Task: estimate the EAM (force field) result for Zr3FeCu in C2/m (remark: doubtful: it relaxed to a cell whose proportions differ from the given one's by over 8%).
Answer: volume 17.7 Å³ per atom